Computed values

formula; symmetry; case; method; remark; result
VPtSe4; -; P_Se (site 3 of 4) in a sheet, 3.12% P; DFT-PBEsol; doubtful: the moment doesn't fit the electron count, so bands are partly filled on this k-mesh; "total magnetization of the cell 6.088 μB; largest on-site spin moment 0.904 μB"
trigonal Ga9NAs8; P31m; As_i^{0}, 36-atom cell; r²SCAN+D3(BJ); -; "total magnetization of the cell 1 μB; largest on-site spin moment 0.159 μB"
monoclinic BeZnTe2; Cm; In_Zn (site 2 of 2), 1 in 8; DFT-r2SCAN; -; "total magnetization of the cell 1 μB; largest on-site spin moment 0.227 μB"
tetragonal ordered CaSe0.5Te0.5; P4/mmm; V_Ca^{0} (next to 2 Se and 4 Te), 32-atom cell; DD-RSH-CAM; doubtful; total magnetization of the cell 2 μB
chalcopyrite CdSnAs2; I-42d; Ru_Cd, 1 in 8; DFT-HSE06; doubtful; "total magnetization of the cell 0.000 μB; largest on-site spin moment 0.001 μB"
PtMn; P4/mmm; Sn substituting for Pt, 1 in 16; DFT-r2SCAN; -; total magnetization of the cell 0.000 μB
hexagonal LiO; P63/mmc; As_O, 2.78% As; HSEsol; -; "total magnetization of the cell 1 μB; largest on-site spin moment 0.345 μB"
monoclinic Na5NpO6; C2/m; Np_Na^{0} (site 2 of 3), 36-atom cell; PBEsol+SOC; doubtful: the moment doesn't fit the electron count, so bands are partly filled on this k-mesh; "total magnetization of the cell 4.937 μB; largest on-site spin moment 1.918 μB; maximum absolute m_orb over all atomic sites 1.797 μB"
CdZn3Se2Te2; Amm2; Bi substituting for Te (next to 2 Cd and 2 Zn), 1 in 8; DFT (LDA); doubtful; "total magnetization of the cell 0.258 μB; largest on-site spin moment 0.102 μB"
monoclinic Bi3SbS3Te3; Cm; Cu_i^{0}, 30-atom cell; r²SCAN+D3(BJ)-ATM; doubtful; "total magnetization of the cell 0.333 μB; largest on-site spin moment 0.050 μB"
MgAgAs-type TiPtGe; -; Te_Ge, 12.5% Te; DFT (LDA); doubtful: the moment doesn't fit the electron count, so bands are partly filled on this k-mesh; "total magnetization of the cell 0.816 μB; largest on-site spin moment 0.096 μB"
monoclinic Co3Se4O10Cl2; C2/m; In_Co (site 1 of 2), 1 in 6; vdW-DF2; doubtful: the cells may be in different spin or electronic states, so their differences needn't come from the stated change; total magnetization of the cell 14 μB
orthorhombic CaZrO3; Pnma; Rh substituting for Ca, 1 in 8; DFT-PBEsol; -; "total magnetization of the cell 3 μB; largest on-site spin moment 1.954 μB"
orthorhombic Rb2PdCl3I; Amm2; V_Rb^{0}, 28-atom cell; DFT (LDA); -; "total magnetization of the cell 1 μB; largest on-site spin moment 0.294 μB"
CaMn2SnO6; R3; Cd substituting for Mn (site 2 of 2), 1 in 8; r²SCAN+rVV10; -; "total magnetization of the cell 27 μB; largest on-site spin moment 4.127 μB"
orthorhombic UNiO4; Imma; Ni_U^{0}, 24-atom cell; TASK; -; "total magnetization of the cell 6 μB; largest on-site spin moment 1.271 μB"